Computed values

| Compound | Case | Functional | Remark | Activation energy for permeation, from the gas phase to the top of the easiest path through the glass [eV] | E_a for diffusion (highest transition state on the easiest route through the glass vs. the most stable site) [eV] | Zero-point energy (ZPE) correction to the energy barrier for permeation [eV] |
|---|---|---|---|---|---|---|
| amorphous SiO₂ (densified) | one HF molecule, at one cell's bottleneck, in a ring of 10 Si and 10 O atoms, centred 1.9 Å from the nearest atom of the undisturbed glass, closest contact H to O 1.55 Å | r2SCAN+rVV10 | not checked against measurements; the glass is a bond-switching model; a lower path may be missing | 0.53 | 0.99 | 0.09 |